DFT results

When a single I-for-Si substitution in the surface plane of TiSi(210) with mixed Si/Ti termination (a > c > b, I off-site after relaxation) is calculated with RPBE on rescaled rev-vdW-DF2 geometries (remark: the same calculation in rev-vdW-DF2 missed its lab check on pure metals), the substitution energy ΔE_sub (I source: HI gas minus 0.5 H2, Si sink: solid Si) is -0.20 eV and the energy change on moving the impurity to this site from an equivalent site 5.0 Å below the surface is -4.61 eV.

When HfCp2 adsorbed on Hf/N-terminated HfN(100) is calculated with rev-vdW-DF2, the sum of net atomic Bader charges over the adsorbate is -0.17 e, the work-function difference between the surface with and without the adsorbate, one adsorbate per 1.54 nm² is -0.06 eV and the highest adsorbate normal-mode frequency (harmonic approximation) is 3163 1/cm.

We ran ωB97M-V/SMD//B3LYP-D4 on the splitting of Ti(OH)3-OTi(OH)3 (TiO2 model cluster) at the Ti–O bond by H2O2 (its O–O bond remaining unbroken) under aqueous conditions (3 additional explicit waters, etchant concentration 1 mol/L, via initial coordination of the entering group to the metal) (remark: this method missed its lab check; includes the metal's uptake of water; the metal may hold too few waters; forms with a further bridge, which can be much lower, were left out) and found that its E_elec rel. to isolated reactants (TS4, Ti-O breaking) is -71.6 kJ/mol.

When the reaction Mo(CH2CHCH2)Cp(CO)2(g) + 21/2 O2(g) → Mo(s) + 8 CO2(g) + 2 CO(g) + 5 H2O(g) is calculated with RPBE//rev-vdW-DF2 (remark: this method missed its lab check, putting depositions too far uphill), the reaction energy from total electronic energies is -41.71 eV, the free energy change of the reaction at 200 °C, 1 bar of each gas is -43.71 eV, the free energy change of the reaction at 300 °C, 1 bar of each gas is -44.16 eV and the free energy change of the reaction at 400 °C, 1 bar of each gas is -44.62 eV.

When the reaction Ru(cymene)(chd)* → Ru(chd)* + cymene* on Ru(0001) precovered with 5.0 O per nm² (1.59 nm² cell, chd: 1,3-cyclohexadiene, cymene: p-cymene) is calculated with r²SCAN+rVV10//rev-vdW-DF2 (remark: the same calculation in rev-vdW-DF2 missed its lab check on clean surfaces' barriers; the clean surface's value is doubtful; DFT didn't follow the whole path), the change in transition-state energy from the clean surface, with both energies relative to the gas is 0.21 eV.

We ran DFT-r2SCAN on an F-decorated N dangling bond with two Si neighbours near the interface of Si3N4 on the polar surfaces of GaN (1.8 Å inside the a-Si3N4 layer, measured from interface 2 with the N-face (000-1) of GaN) (remark: one site in one model; the site was built around H, so may be tight; a lower structure may be missing; the passivant doesn't stay bonded at the defect; the defect moves or rebonds away from this site; not checked against measurements) and found that its binding energy of F relative to an interstitial F 4.7 Å into the amorphous Si3N4, EF at the GaN midgap (positive = bound) is 0.31 eV and its fluorine binding energy relative to the interstitial 4.7 Å inside amorphous Si3N4, with the Fermi level at the GaN conduction band minimum (positive if bound) is 0.20 eV.

We ran harmonic transition-state theory on rev-vdW-DF2 on the reaction Si3H8* → SiH3SiH2* + SiH3* on Si-terminated PtSi(011) (axes b < a < c) precovered with 5.1 F per nm² (supercell area of 1.58 nm²) (remark: this method missed its lab check on clean surfaces' barriers; it may split as it lands; the barrier may be too high, as the path starts above the reactants' lowest state; the surface itself rearranges; the layer rearranges into a higher form than its reference, and a lower one may exist) and found that its log10 of the forward rate coefficient in s⁻¹ at 200 °C is -23.2, its log10 of the forward rate coefficient in s⁻¹ at 300 °C is -16.8 and its log10 of the forward rate coefficient in s⁻¹ at 400 °C is -12.3.

When the gas-phase dissociative ionization e⁻ + Sc(NMe2)2(OH) → Sc(NMe2)2 + OH⁺ + 2 e⁻ is calculated with PBE0-D3(BJ)//ωB97X-D3(BJ) (remark: not checked against measurements), the thermodynamic threshold energy at 0 K is 18.31 eV.